| Crystal | Space group | Case | Theory | Remark | CBM effective mass [m_e] | measured |
|---|---|---|---|---|---|---|
| ordered Na0.5Li0.5Cl0.5Br0.5 | R3m | -2.25% axial strain in the [0001] direction | MS2 | - | 0.41 | - |
| trigonal FOY | - | -2.4% equibiaxial strain in (0001) | PBEsol | - | 1.31 | - |
| PbZnSeTe | R3m | - | PBE | - | 0.22 | - |
| ordered Sn0.25Ge0.25Si0.5O2 | P2/m | -0.75% equibiaxial strain in (001) | PBEsol | - | 0.31 | - |
| AlN2Y | P3m1 | - | PBE | - | 0.30 | - |
| ordered KAgSe0.5Te0.5 | P4mm | - | PBEsol | - | 0.12 | - |
| ordered ZnZr0.5Ti0.5O3 | C2/m | +1% equibiaxial strain in (001) | PBE | - | 1.25 | - |
| Ca5ZnO6 | P-6m2 | - | PBE+D3 | - | 0.48 | - |
| ordered In0.5Ga0.5S | R3m | - | PBE+D4 | - | 0.16 | - |
| C | Fd-3m | -1.5% biaxial strain in the (001) plane | PBEsol+D3 | - | 0.39 | unstrained C (diamond, Fd-3m): electron mass 0.386 m_e (single crystal, conductivity, time-resolved cyclotron resonance) |
| O5TaV | P2/m | +3% equibiaxial strain in (001) | GLLB-SC | doubtful | 1.71 | - |
| ordered Ge1.5Si1.5N4 | Pm | under biaxial strain of +2% in the (010) plane, other dimensions fixed | PBEsol | - | 0.36 | - |
| AgLaO2 | R-3m | using the LuAgO2 cell parameters | r2SCAN | doubtful | 0.54 | - |
| HgS6Zn5 | P3m1 | - | LDA | - | 0.15 | - |
| rock-salt LiCl | Fm-3m | at 1.5 GPa | LDA | - | 0.41 | - |
| CdZnS2 | P3m1 | +4.5% biaxial strain in the (11-20) plane | PBEsol | - | 0.12 | - |
| GeMgN2 | R3m | - | PBE | - | 0.15 | - |
| ordered CuCl0.6Br0.4 | Immm | - | GFN1-xTB (tight binding) | - | 0.27 | - |
| H12CuSnN2O6 | P-1 | +1.5% biaxial strain in the (100) plane | r2SCAN+D3(BJ) | doubtful | 3.64 | - |
| Ge2O6ScTa | Amm2 | - | PBE | - | 0.57 | - |
| ordered PbS0.5Se0.5 | Pmm2 | - | LDA | - | 0.11 | - |
| O4ScTa | Pc | pressurized to 12 GPa | PBEsol | - | 1.56 | - |
| InN6Sc5 | P2/m | +2.4% equibiaxial strain in (001) | WC | - | 0.26 | - |
| ordered CuIn0.25Ga0.75O2 | P-3m1 | +2% equibiaxial strain in (10-10) | PBEsol | - | 0.50 | - |